1. ordered SrSe$_{0.2}$S$_{0.6}$Te$_{0.2}$ in Cm, no. 8: PBEsol static dielectric constant κ 12.9
2. NbNi5 in Cmmm: optB86b-vdW E$_{f}$ -0.21 eV per atom
3. SiN$_{2}$ in Pa$\bar{3}$, no. 205, +1% [111] uniaxial strain: GFN1-xTB (tight binding) ΔE vs. the undeformed cell 1.487 meV/atom, axial stress under uniaxial loading (tensile positive) 6.163 GPa
4. intermetallic FePt$_{2}$Ni in P4/mmm, no. 123, -0.5% (001) biaxial strain: HSE03 calculated band gap 0.00 eV
5. CaCN$_{2}$ in R$\bar{3}$m, no. 166: PET-OMat-S (machine-learned potential) average κ$_{L}$ at 300 K 12.68 W/(m·K), κ$_{L}$ (⊥ c, 300 K) 12.56 W/(m·K), κ$_{L}$,c(300 K) 12.91 W/(m·K), isotropic average of the lattice thermal conductivity tensor at 300 K in the absence of isotopic disorder 12.86 W/(m·K)
6. CoRh7 in Fm-3m: TM (remark: not the ground state) V/N 13.5 Å^3/atom
7. ZnGa2STe2Se in P1: MS-B86bl calculated band gap 1.14 eV
8. lithium gold telluride LiAuTe in P6$_{3}$mc, no. 186: mBEEF V/N 21.5 Å^3/atom
9. Mg3Zn3S4Se2 in P3m1: PBEsol (remark: without LO-TO splitting) highest Γ-point phonon frequency 396 cm^-1
10. Y$_{4}$Se$_{3}$SCl$_{4}$ in Fmm2, no. 42: r2SCAN+D3(BJ) lowest ω$_{opt}$(Γ) (< 0 if imaginary) 62.72 cm^-1
11. barium yttrium silver telluride BaYAgTe$_{3}$ in Cmcm, no. 63: r2SCAN (remark: without LO-TO splitting) highest Γ-point phonon frequency 160 cm^-1
12. Cu$_{2}$GaBTe$_{4}$ in I$\bar{4}$, no. 82, -0.5% [100] uniaxial strain: HSE06 calculated band gap 1.56 eV
13. intermetallic Zr$_{3}$PtCu$_{2}$Al$_{3}$ in P$\bar{6}$2m, no. 189: rMS-RPBEl calculated band gap 0.00 eV
14. intermetallic TaRu$_{2}$Co in P4/mmm, no. 123: LDA E$_{f}$ -0.22 eV per atom
15. LaMo$_{2}$Si$_{2}$N in I4/mmm, no. 139: r2SCAN crystallographic density D$_{x}$ 6.549 g/cm³, average nearest-neighbor distance 2.166 Å, cell parameter a 3.931 Å, lattice parameter c 13.16 Å, mean distance d$_{avg}$ of the 4 nearest atoms from the Mo site 2.506 Å
16. ordered In$_{0.5}$Al$_{0.5}$P$_{0.5}$As$_{0.5}$ in R3m, no. 160, +1% (0001) biaxial strain: PBEsol (remark: without LO-TO splitting) highest Γ-point phonon frequency 411 cm^-1
17. Si5C3Ge2 in I-4m2, +1.6% biaxial strain in the (001) plane, other dimensions held: HSE06 density of states within about 0.2 eV of the Fermi energy 0.084 states/eV per atom, average of the two in-plane principal stresses (tension taken as positive) 4.580 GPa
18. Al5P2As2Bi in R3m: r2SCAN-L V/N 23.4 Å^3/atom
19. intermetallic TiAu$_{4}$ in I4/m, no. 87, +1.6% (110) biaxial strain: PBEsol lowest ω$_{opt}$(Γ) (< 0 if imaginary) 70.75 cm^-1
20. Cd$_{2}$HgS$_{2}$Te in Imm2, no. 44: LDA E$_{f}$ -0.48 eV per atom
21. calcium gold copper germanide CaAuCuGe$_{2}$ in I$\bar{4}$m2, no. 119: r2SCAN ρ × λ parallel to the c axis 10.49 10⁻¹⁶ Ω m²
22. Ti3Pt3Pb2Si in P3m1: r2SCAN (remark: without LO-TO splitting) highest Γ-point phonon frequency 326 cm^-1
23. BaZn$_{2}$GeSn in I4mm, no. 107: r2SCAN density of states within about 0.2 eV of the Fermi energy 0.211 states/eV per atom, polarization-averaged intraband plasma energy 3.389 eV, intraband plasma frequency ω$_{p}$ (E ∥ ab) 3.724 eV, intraband plasma frequency ω$_{p}$ (E ∥ c) 2.592 eV, bulk resistivity × MFP, directional mean 35.28 10⁻¹⁶ Ω m², basal-plane ρλ 30.19 10⁻¹⁶ Ω m²
24. HfTiN$_{2}$S in I4mm, no. 107, -1% (001) biaxial strain: HSE06 V/N 18.0 Å^3/atom
25. MgZn2Hg3S5Se in Cm: PBEsol electron effective mass 0.07 m₀
26. NaSc2BiO6 in R3: TM calculated direct band gap 1.821 eV
27. ordered Ca$_{0.25}$Sr$_{0.75}$S in P4/mmm, no. 123, +1.5% (100) biaxial strain: r2SCAN+D3(BJ)-ATM V/N 26.7 Å^3/atom
28. chalcostibite CuSbS2 in Pnma, -0.8% uniaxial strain along [010]: HSE06 calculated direct band gap 1.772 eV, ΔE vs. the undeformed cell 0.351 meV/atom, axial stress under uniaxial loading (tensile positive) -0.674 GPa; vs measured: unstrained CuSbS2 (Pnma): smallest direct gap 1.6 eV (300 K, optical absorption)
29. intermetallic LaPtZn in P$\bar{6}$m2, no. 187: PBEsol bulk resistivity × MFP, directional mean 13.11 10⁻¹⁶ Ω m², basal-plane ρλ 12.48 10⁻¹⁶ Ω m², ρ × λ parallel to the c axis 14.59 10⁻¹⁶ Ω m², VRH Poisson's ratio 0.427
30. PoSe$_{2}$ in C2/m, no. 12: HISS+SOC calculated band gap 0.18 eV
31. NbSi$_{3}$C$_{4}$ in R3m, no. 160: r2SCAN (remark: without LO-TO splitting) highest Γ-point phonon frequency 843 cm^-1
32. V4Pt in R-3m: r2SCAN density of states within about 0.2 eV of the Fermi energy 0.943 states/eV per atom, polarization-averaged intraband plasma energy 4.225 eV, intraband plasma frequency ω$_{p}$ (E ∥ ab) 4.036 eV, bulk resistivity × MFP, directional mean 9.895 10⁻¹⁶ Ω m², basal-plane ρλ 10.87 10⁻¹⁶ Ω m², ρ × λ parallel to the c axis 8.386 10⁻¹⁶ Ω m²